Within r2SCAN+rVV10, a (1 0 0) slab of anti-Th3P4-type Tb$_4$Bi$_3$ (top layer 2 Tb, then 2 Bi) is found to have a work function of 3.16 eV.

Within DFT (r2SCAN), Al on B's site next to N on B's site in h-BN (space group P63/mmc) (remark: some electrons of Al_B–N_B(-2) may be the host's own; the host may rearrange around Al_B–N_B(-2); some electrons of Al_B(-2) may be the host's own) is found to have a binding energy (positive if they attract) (Al_B(-2) + N_B(0) → Al_B–N_B(-2)) of 1.19 eV.

A (1 0 1) slab of orthorhombic Au$_2$O$_3$ (space group Fdd2) (top layer O, then Au, from the bulk band edges) was studied in DFT (r2SCAN), where its electron affinity equals 5.57 eV.

N on O's site in LiGaW2O8 (space group P2/c) (site 4g at 0.39 0.12 0.91) was studied in hybrid DFT (HSE06) (remark: further charges may be stable), where its transition level above valence band (+3/+2) equals 1.31 eV, its transition level below conduction band (+3/+2) equals 3.37 eV, its transition level above valence band (+2/+1) equals 1.71 eV, its transition level below conduction band (+2/+1) equals 2.97 eV, its transition level above valence band (+1/0) equals 1.85 eV and its transition level below conduction band (+1/0) equals 2.83 eV.

Within r2SCAN with HSE06 band edges, a carbon dopant on a nitrogen site ($\mathrm{C_{N}}$) in monoclinic Mg$_2$TaN$_3$ (space group C2/m) (4i, frac. coords. 0.23 0 0.74, growth conditions minimizing the defect's E$_{form}$) (remark: further charges may be stable) is found to have a formation energy with Fermi level in mid gap of 1.54 eV.

O vacancy in Ti2SnO6 (space group P-31m) was studied in r2SCAN with HSE06 band edges (remark: further charges may be stable), where its transition level above valence band (+2/0) equals 2.69 eV and its transition level below conduction band (+2/0) equals 0.78 eV.

Within r2SCAN with HSE06 band edges, a boron dopant on a silicon site ($\mathrm{B_{Si}}$) in orthorhombic Mg$_2$Al$_4$Si$_5$O$_{18}$ (space group Cccm) (4a site at (0, 0, 0.25)) (remark: further charges may be stable) is found to have a unpaired electrons (charge 0) of 1 and a unpaired electrons (charge -1) of 0.00.

Within hybrid DFT (HSE06), Ga vacancy in La2CuGaSe5 (space group Cmc21) is found to have a transition level above valence band (-1/-3) of 0.99 eV and a transition level below conduction band (-1/-3) of 0.41 eV.

A chlorine dopant on an oxygen site ($\mathrm{Cl_{O}}$) in cation-ordered rock-salt Li$_3$NbO$_4$ (Wyckoff site 24g, x = 0.12, y = 0.12, z = 0.64) was studied in hybrid DFT (HSE06), where its transition level above valence band (+1/0) equals 4.38 eV, its transition level below conduction band (+1/0) equals 1.26 eV, its transition level above valence band (0/-1) equals 4.73 eV and its transition level below conduction band (0/-1) equals 0.91 eV.

A neutral boron-site vacancy ($\mathrm{V_{B}}$) in tetragonal Mg$_2$TiIr$_5$B$_2$ (space group P4/mbm) (in the boron-rich limit) was studied in DFT (r2SCAN), where its defect formation energy equals 1.77 eV.

Within HSE06 on a learned potential's paths, Ba migration by the vacancy mechanism in rock-salt BaO (space group Fm-3m) (charge: 2, path: the easiest) is found to have a migration barrier of 1.27 eV.

A (1 0 3) slab of tetragonal SrNi$_2$Sb$_2$ (space group I4/mmm) (top layer Ni, then Sb) was studied in DFT (r2SCAN), where its work function equals 3.85 eV.

Within r2SCAN+rVV10 with HSE06 band edges, a barium self-interstitial ($\mathrm{Ba_{i}}$) in rhombohedral Ba$_3$Al$_3$As$_5$ (space group R-3c) (remark: further charges may be stable) is found to have a transition level above valence band (+2/+1) of 1.10 eV and a transition level below conduction band (+2/+1) of 0.85 eV.

Within DFT (r2SCAN), a self-trapped electron in wurtzite AlN (space group P63mc) (remark: no self-trapped carrier was found) is found to have a trapping energy of 0.00 eV.

A (1 1 0) slab of monoclinic RbMnP$_2$O$_7$ (space group P2$_1$/c) (top layer O, then half a layer of Rb$_2$O$_2$ and Rb) was studied in r2SCAN+U, where its outer atoms move out from slab middle (O) equals -0.06 Å.

Mo at infinite dilution in epsilon-Fe$_5$Al$_8$ was studied in DFT (r2SCAN) (remark: it replaces Fe; with a chemical potential of -0.25 eV for the replaced atom), where its heat of solution from its element equals -0.13 eV.

Within r2SCAN with HSE06 band edges, P on Si's site in SrSi7P10 (space group P1) (site 1a at 0.67 0.38 0.17) (remark: further charges may be stable) is found to have a transition level above valence band (+1/-1) of 1.15 eV and a transition level below conduction band (+1/-1) of 0.21 eV.

Within DFT (r2SCAN), a dilute B solute on Ge's site in Nb5Ge3 (space group I4/mcm) (remark: with a chemical potential of -1.01 eV for the replaced atom) is found to have a heat of solution from its element of -0.68 eV.

A sodium-site vacancy ($\mathrm{V_{Na}}$) in orthorhombic KNa$_2$YSi$_6$O$_{15}$ (space group Imma) was studied in r2SCAN with HSE06 band edges (remark: further charges may be stable), where its zero phonon line (electron capture at charge 0) equals 4.83 eV, its relaxation energy (electron capture at charge 0) equals 1.53 eV, its mean phonon energy (electron capture at charge 0) equals 81 meV, its lower bound on the Huang Rhys factor (electron capture at charge 0) equals 18.8, its classical barrier to nonradiative capture (electron capture at charge 0) equals 1.78 eV and its emission peak if radiative (electron capture at charge 0) equals 3.30 eV.

A phosphorus self-interstitial ($\mathrm{P_{i}}$) in monoclinic Ca$_3$Al$_2$P$_4$ (space group C2/c) (in the growth limit that most favours this defect) was studied in r2SCAN with HSE06 band edges, where its formation energy with Fermi level in mid gap equals 1.40 eV.

Within hybrid DFT (HSE06), trigonal CeMo$_2$O$_8$ (space group P-3m1) is found to have a calculated layer band gap of 3.81 eV.

Within r2SCAN with HSE06 band edges, a zirconium dopant on a lanthanum site ($\mathrm{Zr_{La}}$) in monoclinic La$_2$Si$_2$O$_7$ (space group C2/m) (in the growth limit that most favours this defect) (remark: further charges may be stable) is found to have a formation energy with Fermi level at valence band top (charge +1) of -3.58 eV and a formation energy with Fermi level at valence band top (charge 0) of 1.63 eV.

Within r2SCAN+rVV10 on a learned potential's paths, Te migration by the vacancy mechanism in rhombohedral Bi2Te3 (space group R-3m) (charge: -2, path: the easiest that leads in all three directions) is found to have a migration barrier in all three directions of 1.35 eV.

Within r2SCAN with HSE06 band edges, a gallium-on-magnesium antisite defect ($\mathrm{Ga_{Mg}}$) in orthorhombic Mg$_2$GaSbN$_4$ (space group Pmn2$_1$) (equilibrated with the crystal's decomposition phases) is found to have a formation energy with Fermi level at valence band top (charge +1) of -1.32 eV and a formation energy with Fermi level at valence band top (charge 0) of 1.29 eV.

A (10-11) slab of hexagonal CsNiI$_3$ (space group P6$_3$/mmc) (top layer Cs (out of CsI), then 2 I, Ni, 2 I, CsI and Ni, from the bulk band edges) was studied in r2SCAN+U+rVV10, where its electron affinity equals 3.01 eV.

tetragonal Ba$_2$Hg (space group I4/mmm) was studied in r2SCAN+rVV10, where its nearest neighbours (Ba–Hg) equals 3.53 Å.

As on Te's site next to Ga on Cd's site in zinc-blende CdTe (space group F-43m) was studied in hybrid DFT (HSE06), where its binding energy (positive if they attract) (As_Te(-1) + Ga_Cd(+1) → As_Te–Ga_Cd(0)) equals 0.64 eV.

The (111) surface of SmRh3B (space group Pm-3m) (ending in half a plane of B over SmRh3) was studied in DFT (r2SCAN), where its surface energy equals 2.13 J/m².

A Sr vacancy defect in Sr2CoTaO6 (space group Fm-3m, No. 225) was studied in hybrid DFT (HSE06) (remark: further charges may be stable), where its transition level above valence band (-1/-2) equals 0.92 eV and its transition level below conduction band (-1/-2) equals 3.06 eV.

Within DFT (r2SCAN), a (0001) slab of shandite-type Pd$_3$Tl$_2$S$_2$ (top layer Tl, then S and, on the other side, top layer S, then Pd$_3$Tl) is found to have a mean surface energy of 0.33 J/m² and a mean tensile surface stress averaged over directions of 0.8 N/m.

Within hybrid DFT (HSE06), a (0 1 0) slab of orthorhombic Ag$_2$CdSiSe$_2$S$_2$ (space group Fmm2) (top layer half a layer of Ag, then Se, from the bulk band edges) is found to have an electron affinity of 4.67 eV.

Within hybrid DFT (HSE06), a strontium dopant on a rubidium site ($\mathrm{Sr_{Rb}}$) in hexagonal Rb$_3$Sb (space group P6$_3$/mmc) (at (0, 0, 0.25) on the 2b Wyckoff position) is found to have a transition level above valence band (+1/0) of 0.63 eV and a transition level below conduction band (+1/0) of 0.02 eV.